InNaGe2O6 pyroxene | r2SCAN+rVV10 | bulk modulus 89 GPa
Cu(NH3)2(C2N3)2 [P2_1/c, monoclinic] | r2SCAN+rVV10 | bulk modulus 18 GPa
MnP-type MoAs [Pnma] | r²SCAN | bulk modulus 179 GPa
copper beryllium tin telluride Cu2BeSnTe4 [I-42m, tetragonal] | r2SCAN+rVV10 | bulk modulus 56 GPa
NdCu2Si2 [I4/mmm] | r²SCAN | bulk modulus 120 GPa
strontium lanthanum niobium oxide Sr3LaNb3O12 [R3, rhombohedral] | r2SCAN+rVV10 | bulk modulus 133 GPa
lithium scandium germanide LiSc4Ge4 [Pnma, orthorhombic] | r²SCAN | bulk modulus 83 GPa
L21 Ni2MgSb | r²SCAN | bulk modulus 128 GPa
chalcopyrite magnesium silicon phosphide | r²SCAN | bulk modulus 79 GPa
hafnium zirconium germanide Hf2Zr3Ge4 [P2_1/c, monoclinic] | r²SCAN | bulk modulus 134 GPa
strontium indium germanide Sr4In3Ge [Amm2, orthorhombic] | r²SCAN | bulk modulus 32 GPa
scandium indium selenide ScIn2Se4 [R-3m, rhombohedral] | r2SCAN+rVV10 | bulk modulus 35 GPa